Simulation summary

1. intermetallic TiTaCu (P4/nmm): r²SCAN, for its lowest face E<sub>surf</sub> 2.15 J/m2, work function 4.43 eV